DFT results

wurtzite GaN co-doped with Ca (25% of cation sites) and Zr (25% of cation sites), relaxed lattice parameters and positions (zero stress), one Ga₂₄Ca₁₂Zr₁₂N₄₈ SQS, no configurational averaging by HSE06 hybrid DFT (remark: not checked against measurements) → ε_⊥(0) relative to c at fixed strain 11.42, κ_33 (static, fixed strain) 14.43
wurtzite Al0.67Sc0.33N with Lu on 4.17% of the cation sites, stress-free, one quasi-random Al30Sc16Lu2N48 cell by r2SCAN+rVV10 → ε_⊥(0) relative to c at fixed strain 9.60, κ_33 (static, fixed strain) 13.41
yttrium-doped wurtzite GaN (33.3% of cation sites), relaxed lattice parameters and positions (zero stress), one Ga₃₂Y₁₆N₄₈ SQS, no configurational averaging by r2SCAN meta-GGA (remark: not checked against measurements) → ε_⊥(0) relative to c at fixed strain 11.66, κ_33 (static, fixed strain) 15.17
lutetium-doped wurtzite GaN (8.33% of cation sites), film orientation (0001), +2% biaxial strain, Ga₄₄Lu₄N₄₈ simulation cell, one quasi-random structure by r2SCAN+rVV10 (remark: not checked against measurements) → ε_⊥(0) relative to c at fixed strain 10.45, κ_33 (static, fixed strain) 11.64
magnesium-doped wurtzite ZnO (50% of cation sites), film orientation (0001), +2% biaxial strain, Zn₂₄Mg₂₄O₄₈ simulation cell, one quasi-random structure by DFT-LDA (remark: not checked against measurements) → ε_⊥(0) relative to c at fixed strain 7.13, κ_33 (static, fixed strain) 8.86
wurtzite Al₀.₇₅Sc₀.₂₅N co-doped with Mg (2.08% of cation sites) and Hf (2.08% of cation sites), relaxed lattice parameters and positions (zero stress), one Al₃₄Sc₁₂HfMgN₄₈ SQS, no configurational averaging by r2SCAN meta-GGA → ε_⊥(0) relative to c at fixed strain 9.21, κ_33 (static, fixed strain) 12.24
wurtzite AlN co-doped with Zn (16.7% of cation sites) and Ti (16.7% of cation sites), film orientation (0001), -2% biaxial strain, Al₃₂Zn₈Ti₈N₄₈ simulation cell, one quasi-random structure by r2SCAN meta-GGA (remark: not checked against measurements) → ε_⊥(0) relative to c at fixed strain 9.65, κ_33 (static, fixed strain) 11.52
wurtzite ZnO doped with La (4.17% of cation sites), charge-compensated by cation vacancies (2.08% of cation sites), relaxed lattice parameters and positions (zero stress), one Zn₄₅La₂O₄₈ SQS, no configurational averaging by HSE06 hybrid DFT (remark: not checked against measurements) → ε_⊥(0) relative to c at fixed strain 9.38, κ_33 (static, fixed strain) 10.06
wurtzite AlN co-doped with Zn (16.7% of cation sites) and Hf (16.7% of cation sites), film orientation (0001), +1% biaxial strain, Al₃₂Zn₈Hf₈N₄₈ simulation cell, one quasi-random structure by DFT (PBEsol) (remark: not checked against measurements) → ε_⊥(0) relative to c at fixed strain 10.24, κ_33 (static, fixed strain) 14.55
wurtzite GaN with Ca on 8.33% of the cation sites and Si on 8.33% of the cation sites, (0001) film at -2% biaxial strain, one quasi-random Ga40Ca4Si4N48 cell by DFT-LDA (remark: not checked against measurements) → ε_⊥(0) relative to c at fixed strain 9.77, κ_33 (static, fixed strain) 11.10
wurtzite GaN co-doped with Zn (8.33% of cation sites) and Ta (4.17% of cation sites), relaxed lattice parameters and positions (zero stress), one Ga₄₂Zn₄Ta₂N₄₈ SQS, no configurational averaging by r2SCAN+rVV10 (remark: not checked against measurements) → ε_⊥(0) relative to c at fixed strain 10.06, κ_33 (static, fixed strain) 11.17
wurtzite Al0.75Sc0.25N with Hf on 2.08% of the cation sites and C on 2.08% of the anion sites, stress-free, one quasi-random Al35Sc12HfCN47 cell by r2SCAN meta-GGA → ε_⊥(0) relative to c at fixed strain 9.22, κ_33 (static, fixed strain) 12.79